Relaxed structures from a DFT study of these cases:
- a 2-atom Mn cluster on bare wurtzite ZnO(10-10)
- a single Mn adatom on bare wurtzite ZnO(10-10)
- a 3-atom Mn cluster on bare wurtzite ZnO(10-10)
- a 4-atom Mn cluster on bare wurtzite ZnO(10-10)
- a 5-atom Mn cluster on bare wurtzite ZnO(10-10)
- a 6-atom Mn cluster on bare wurtzite ZnO(10-10)

They can include metastable forms and reference structures, such as a clean host or a free molecule. Learned potentials proposed many of the starting structures, and made any amorphous part.

A slab (Mn6O64Zn64, net moment 9.4 μB), relaxed in PBEsol with the first 64 atoms held:
134
Lattice="12.9027 0 0 0 10.3924 0 0 0 27.8" pbc="T T F"
O 1.607 1.972 2
O 4.833 1.972 2
O 8.059 1.972 2
O 11.284 1.972 2
O 1.607 7.168 2
O 4.833 7.168 2
O 8.059 7.168 2
O 11.284 7.168 2
Zn 1.607 0.163 2.344
Zn 4.833 0.163 2.344
Zn 8.059 0.163 2.344
Zn 11.284 0.163 2.344
Zn 1.607 5.359 2.344
Zn 4.833 5.359 2.344
Zn 8.059 5.359 2.344
Zn 11.284 5.359 2.344
Zn 3.22 2.578 2.815
Zn 6.446 2.578 2.815
Zn 9.671 2.578 2.815
Zn 12.897 2.578 2.815
Zn 3.22 7.774 2.815
Zn 6.446 7.774 2.815
Zn 9.671 7.774 2.815
Zn 12.897 7.774 2.815
O 3.22 4.541 2.964
O 6.446 4.541 2.964
O 9.671 4.541 2.964
O 12.897 4.541 2.964
O 3.22 9.737 2.964
O 6.446 9.737 2.964
O 9.671 9.737 2.964
O 12.897 9.737 2.964
O 3.22 1.941 4.765
O 6.446 1.941 4.765
O 9.671 1.941 4.765
O 12.897 1.941 4.765
O 3.22 7.137 4.765
O 6.446 7.137 4.765
O 9.671 7.137 4.765
O 12.897 7.137 4.765
Zn 3.22 5.179 4.878
Zn 6.446 5.179 4.878
Zn 9.671 5.179 4.878
Zn 12.897 5.179 4.878
Zn 3.22 10.376 4.878
Zn 6.446 10.376 4.878
Zn 9.671 10.376 4.878
Zn 12.897 10.376 4.878
Zn 1.607 2.556 5.675
Zn 4.833 2.556 5.675
Zn 8.059 2.556 5.675
Zn 11.284 2.556 5.675
Zn 1.607 7.752 5.675
Zn 4.833 7.752 5.675
Zn 8.059 7.752 5.675
Zn 11.284 7.752 5.675
O 1.607 4.53 5.758
O 4.833 4.53 5.758
O 8.059 4.53 5.758
O 11.284 4.53 5.758
O 1.607 9.726 5.758
O 4.833 9.726 5.758
O 8.059 9.726 5.758
O 11.284 9.726 5.758
O 8.059 7.11 7.55
Zn 8.059 0.027 7.554
O 1.609 1.937 7.604
O 4.809 1.945 7.569
O 11.309 1.946 7.569
O 8.06 1.979 7.551
Zn 4.774 5.173 7.616
Zn 8.059 5.151 7.614
Zn 11.343 5.174 7.616
O 1.607 7.141 7.625
O 4.81 7.142 7.581
O 11.305 7.143 7.581
Zn 4.772 10.367 7.613
Zn 11.342 10.367 7.614
Zn 1.608 5.151 7.679
Zn 1.606 10.341 7.68
Zn 6.43 2.63 8.419
Zn 9.688 2.63 8.42
O 6.451 9.687 8.41
O 9.664 9.69 8.416
Zn 3.227 2.591 8.51
Zn 12.894 2.593 8.506
O 6.415 4.591 8.541
O 9.702 4.591 8.543
Zn 6.462 7.715 8.465
Zn 9.654 7.717 8.466
Zn 3.23 7.765 8.531
Zn 12.887 7.766 8.531
O 3.229 4.565 8.672
O 12.889 4.566 8.671
O 3.236 9.741 8.669
O 12.879 9.743 8.67
O 6.5 1.884 10.231
O 9.624 1.885 10.234
Zn 6.55 10.296 10.185
Zn 9.548 10.296 10.192
O 3.234 1.96 10.439
O 12.89 1.961 10.435
Zn 6.371 5.314 10.361
Zn 9.745 5.318 10.361
O 6.47 7.271 10.41
O 9.645 7.276 10.412
O 3.313 7.165 10.521
O 12.802 7.17 10.521
Zn 3.288 5.161 10.619
Zn 12.835 5.166 10.616
Zn 3.234 10.387 10.6
Zn 12.88 10.389 10.598
Zn 1.611 2.806 11.012
Zn 1.608 7.91 11.021
O 8.059 4.617 11.149
Zn 4.896 8.108 11.103
Zn 11.219 8.112 11.105
Zn 8.062 2.625 11.211
Zn 4.888 2.413 11.307
Zn 11.24 2.428 11.297
O 1.608 4.621 11.402
O 1.605 9.738 11.391
O 4.973 4.462 11.498
O 11.149 4.47 11.495
O 5.06 9.979 11.501
O 11.05 9.984 11.508
O 8.052 9.941 11.565
Zn 8.056 7.767 11.712
Mn 6.593 0.808 12.575
Mn 9.573 0.821 12.581
Mn 6.114 3.817 12.967
Mn 10.02 3.822 12.973
Mn 8.065 5.375 12.973
Mn 8.069 2.561 13.865

A slab (Mn6O64Zn64, net moment 9.8 μB), relaxed in rev-vdW-DF2 with the first 64 atoms held:
134
Lattice="12.9027 0 0 0 10.3924 0 0 0 27.8" pbc="T T F"
O 1.607 1.972 2
O 4.833 1.972 2
O 8.059 1.972 2
O 11.284 1.972 2
O 1.607 7.168 2
O 4.833 7.168 2
O 8.059 7.168 2
O 11.284 7.168 2
Zn 1.607 0.163 2.344
Zn 4.833 0.163 2.344
Zn 8.059 0.163 2.344
Zn 11.284 0.163 2.344
Zn 1.607 5.359 2.344
Zn 4.833 5.359 2.344
Zn 8.059 5.359 2.344
Zn 11.284 5.359 2.344
Zn 3.22 2.578 2.815
Zn 6.446 2.578 2.815
Zn 9.671 2.578 2.815
Zn 12.897 2.578 2.815
Zn 3.22 7.774 2.815
Zn 6.446 7.774 2.815
Zn 9.671 7.774 2.815
Zn 12.897 7.774 2.815
O 3.22 4.541 2.964
O 6.446 4.541 2.964
O 9.671 4.541 2.964
O 12.897 4.541 2.964
O 3.22 9.737 2.964
O 6.446 9.737 2.964
O 9.671 9.737 2.964
O 12.897 9.737 2.964
O 3.22 1.941 4.765
O 6.446 1.941 4.765
O 9.671 1.941 4.765
O 12.897 1.941 4.765
O 3.22 7.137 4.765
O 6.446 7.137 4.765
O 9.671 7.137 4.765
O 12.897 7.137 4.765
Zn 3.22 5.179 4.878
Zn 6.446 5.179 4.878
Zn 9.671 5.179 4.878
Zn 12.897 5.179 4.878
Zn 3.22 10.376 4.878
Zn 6.446 10.376 4.878
Zn 9.671 10.376 4.878
Zn 12.897 10.376 4.878
Zn 1.607 2.556 5.675
Zn 4.833 2.556 5.675
Zn 8.059 2.556 5.675
Zn 11.284 2.556 5.675
Zn 1.607 7.752 5.675
Zn 4.833 7.752 5.675
Zn 8.059 7.752 5.675
Zn 11.284 7.752 5.675
O 1.607 4.53 5.758
O 4.833 4.53 5.758
O 8.059 4.53 5.758
O 11.284 4.53 5.758
O 1.607 9.726 5.758
O 4.833 9.726 5.758
O 8.059 9.726 5.758
O 11.284 9.726 5.758
Zn 8.059 0.011 7.578
O 1.609 1.938 7.625
O 4.809 1.943 7.588
O 11.309 1.944 7.588
O 8.059 1.976 7.57
Zn 8.059 5.142 7.634
Zn 4.777 5.161 7.644
Zn 11.339 5.162 7.644
O 1.607 7.142 7.646
O 4.814 7.143 7.603
O 8.059 7.112 7.568
O 11.302 7.144 7.603
Zn 4.773 10.354 7.64
Zn 11.341 10.354 7.641
Zn 1.608 5.143 7.707
Zn 1.607 10.332 7.709
Zn 6.431 2.608 8.481
Zn 9.687 2.607 8.483
Zn 6.466 7.701 8.529
Zn 9.651 7.704 8.53
O 6.453 9.689 8.475
O 9.663 9.692 8.482
Zn 3.228 2.575 8.567
Zn 12.892 2.577 8.564
O 6.421 4.583 8.595
O 9.697 4.583 8.597
Zn 3.232 7.75 8.589
Zn 12.885 7.751 8.589
O 3.23 4.563 8.728
O 12.888 4.564 8.726
O 3.237 9.739 8.725
O 12.878 9.74 8.725
O 6.493 1.889 10.311
O 9.629 1.89 10.314
Zn 6.549 10.29 10.267
Zn 9.55 10.291 10.275
Zn 6.394 5.283 10.436
Zn 9.722 5.286 10.437
O 3.238 1.954 10.51
O 12.885 1.955 10.506
O 6.486 7.254 10.484
O 9.629 7.258 10.485
O 3.311 7.157 10.592
O 12.805 7.161 10.593
Zn 3.285 5.144 10.699
Zn 12.837 5.148 10.695
Zn 3.236 10.368 10.678
Zn 12.878 10.37 10.676
Zn 1.61 2.767 11.165
Zn 1.608 7.881 11.179
Zn 4.912 8.053 11.245
Zn 11.204 8.056 11.247
Zn 8.061 2.593 11.331
O 8.058 4.597 11.301
Zn 4.888 2.404 11.423
Zn 11.238 2.417 11.414
O 1.608 4.604 11.521
O 1.605 9.732 11.509
O 4.976 4.473 11.611
O 11.146 4.48 11.608
O 5.064 9.949 11.612
O 11.048 9.953 11.618
O 8.053 9.924 11.665
Zn 8.056 7.76 11.871
Mn 6.567 0.749 12.72
Mn 9.598 0.76 12.728
Mn 6.055 3.831 13.144
Mn 8.066 5.389 13.145
Mn 10.082 3.837 13.152
Mn 8.071 2.538 14.019
